Computed values

We ran r²SCAN+rVV10 on CNO5ReTi (space group Cm) and found that its theoretical density is 4.31 g/cc, its energy relative to competing phases is 467 meV atom⁻¹, its cohesion energy is 5.87 eV/atom and its DOS(EF) is 0.16 per eV per atom.
We ran r²SCAN on the sodium tin sulfide Na2SnS3 (space group C2/c) and found that its theoretical density is 3.40 g/cc, its energy relative to competing phases is -41 meV atom⁻¹ and its cohesion energy is 3.41 eV/atom. In experiments on it, the density is 3.43 g/cm³ (α (low-temperature), monoclinic, calculated from X-ray cell).
We ran PBEsol on Li3CoNi3Al7 (space group R3m) and found that its theoretical density is 4.32 g/cc and its DOS(EF) is 0.34 per eV per atom.
When AsO6Ra2Sc (space group Fm-3m) is calculated with r²SCAN, the theoretical density is 8.25 g/cc, the energy relative to competing phases is 150 meV atom⁻¹ and the cohesion energy is 5.37 eV/atom.